Computed values

Compound	Symmetry	Method	Remark	Enthalpy of mixing ΔH_mix from the Imm2 end members InGa4P4Sb and InGa4N4Sb [meV atom⁻¹]
Ga4InP2N2Sb	Imm2, no. 44	r2SCAN	doubtful: the cell and its end members may not have kept one structure	127.2